First-principles data

With DFT (PBEsol), we obtain for ruthenium on the zirconium site at the prism-plane a-type edge dislocation in Zr (space group P6<sub>3</sub>/mmc) (1/3⟨11-20⟩(1-100) slip system, line direction ξ = [0001], 1 defect per 10.2 Å of line length) a distance between Ru and its closest neighboring atom in the bulk of 2.66 Å and a Löwdin charge of Ru in the bulk of 0.07 e.